r²SCAN predicts that the sulfur 2p core state in ordered InSe$_{0.75}$S$_{0.25}$ (space group P6$_{3}$mc, hexagonal) (reference: 2H-TaS2, in space group 194) has a VBM-referenced binding energy (BE) of 161.45 eV, a BE shift of 0.64 eV, an initial-state BE shift of 0.31 eV and a final-state screening contribution to the chemical shift of 0.33 eV.

r²SCAN gives the oxygen 1s core state in Ag$_{3}$PO$_{4}$ (space group P-43n, cubic) (reference: IrO2, in space group 136) a VBM-referenced binding energy (BE) of 530.11 eV, a BE shift of 0.11 eV, an initial-state BE shift of -1.70 eV and a final-state screening contribution to the chemical shift of 1.81 eV.

r²SCAN gives the oxygen 1s core state in ordered Hf$_{0.75}$Zr$_{0.25}$O$_{2}$ (space group P1, triclinic) (reference: IrO2, in space group 136) a VBM-referenced binding energy (BE) of 528.01 eV, a BE shift of -1.99 eV, an initial-state BE shift of -3.60 eV and a final-state screening contribution to the chemical shift of 1.61 eV.

r²SCAN gives the nitrogen 1s core state in Mg$_{2}$PN$_{3}$ (space group Cmc2$_{1}$, orthorhombic) (reference: TiN, in space group 225) a VBM-referenced binding energy (BE) of 395.96 eV, a BE shift of -1.21 eV, an initial-state BE shift of -2.87 eV and a final-state screening contribution to the chemical shift of 1.66 eV.

r²SCAN gives the calcium 2p core state in Nb$_{2}$CaO$_{6}$ (space group Pbcn, orthorhombic) (reference: calcium, in space group 225) a VBM-referenced binding energy (BE) of 343.52 eV, a BE shift of -2.68 eV, an initial-state BE shift of -5.32 eV and a final-state screening contribution to the chemical shift of 2.64 eV.

HSE predicts that the oxygen 1s core state in monoclinic BiSrO$_{3}$ has a VBM-referenced binding energy (BE) of 527.37 eV.

r²SCAN gives the copper 2p core state in sulvanite-type VCu$_{3}$Te$_{4}$ (reference: copper, in space group 225) a VBM-referenced binding energy (BE) of 932.93 eV, a BE shift of 0.23 eV, an initial-state BE shift of -0.24 eV and a final-state screening contribution to the chemical shift of 0.46 eV.

r²SCAN predicts that the arsenic 3d core state in ordered AlSb$_{0.25}$As$_{0.75}$ (space group P-43m, cubic) (reference: arsenic, in space group 166) has a VBM-referenced binding energy (BE) of 40.12 eV, a BE shift of -1.58 eV, an initial-state BE shift of -2.09 eV and a final-state screening contribution to the chemical shift of 0.51 eV.

HSE gives the Ge 3d5/2 core level of GeSi3 (space group P-4m2) a VBM-referenced binding energy (BE) of 28.57 eV.

HSE gives the oxygen 1s core state in beta-Y$_{2}$Si$_{2}$O$_{7}$ a VBM-referenced binding energy (BE) of 527.05 eV.

HSE gives the zinc 2p3/2 core state in stannite ZnCu$_{2}$GeS$_{4}$ (space group I-42m, tetragonal) a VBM-referenced binding energy (BE) of 1018.89 eV.

HSE gives the Ca 2p3/2 core level of CaCu2O3 (space group Pmmn) a VBM-referenced binding energy (BE) of 342.97 eV.

r²SCAN predicts that the aluminum 2p core state in zinc-blende AlSb (reference: aluminium, in space group 225) has a VBM-referenced binding energy (BE) of 72.84 eV, a BE shift of 0.14 eV, an initial-state BE shift of -0.24 eV and a final-state screening contribution to the chemical shift of 0.38 eV.

HSE gives the vanadium 2p3/2 core state in VO$_{2}$ (space group Pmma, orthorhombic) a VBM-referenced binding energy (BE) of 513.01 eV.

r²SCAN predicts that the Sn 3d core level of PbSn3Te4 (space group Pm-3m) (reference: white tin, in space group 141) has a VBM-referenced binding energy (BE) of 485.84 eV, a BE shift of 0.94 eV, an initial-state BE shift of 0.66 eV and a final-state screening contribution to the chemical shift of 0.29 eV.

HSE predicts that the O 1s core level of In2WO4 (space group P-3m1) has a VBM-referenced binding energy (BE) of 528.71 eV.

HSE predicts that the barium 3d5/2 core state in CuBa$_{2}$O$_{3}$ (space group Immm, orthorhombic) has a VBM-referenced binding energy (BE) of 773.69 eV.

r²SCAN gives the niobium 3d core state in Nb$_{2}$Sr$_{2}$O$_{7}$ (space group Cmcm, orthorhombic) (reference: niobium, in space group 229) a VBM-referenced binding energy (BE) of 204.85 eV, a BE shift of 2.55 eV, an initial-state BE shift of 0.69 eV and a final-state screening contribution to the chemical shift of 1.86 eV.

r²SCAN gives the germanium 3d core state in cristobalite-like GeSe$_{2}$ (space group I-42d, tetragonal) (reference: germanium, in space group 227) a VBM-referenced binding energy (BE) of 29.82 eV, a BE shift of 0.46 eV, an initial-state BE shift of 0.17 eV and a final-state screening contribution to the chemical shift of 0.29 eV.

r²SCAN predicts that the O 1s core level of Sr3CaO4 (space group Cmmm) (reference: IrO2, in space group 136) has a VBM-referenced binding energy (BE) of 527.30 eV, a BE shift of -2.70 eV, an initial-state BE shift of -4.28 eV and a final-state screening contribution to the chemical shift of 1.58 eV.

HSE gives the O 1s core level of Gd2Si2O7 (space group Pnma) a VBM-referenced binding energy (BE) of 527.07 eV.

r²SCAN gives the aluminum 2p core state in AlYO$_{3}$ perovskite (reference: aluminium, in space group 225) a VBM-referenced binding energy (BE) of 71.69 eV, a BE shift of -1.01 eV, an initial-state BE shift of -3.24 eV and a final-state screening contribution to the chemical shift of 2.23 eV.

r²SCAN predicts that the strontium 3d core state in cubic TiSrO$_{3}$ (reference: strontium, in space group 225) has a VBM-referenced binding energy (BE) of 131.43 eV, a BE shift of -2.77 eV, an initial-state BE shift of -4.30 eV and a final-state screening contribution to the chemical shift of 1.53 eV.

HSE predicts that the Sn 3d5/2 core level of Ca2SnO4 (space group Pbam) has a VBM-referenced binding energy (BE) of 480.62 eV.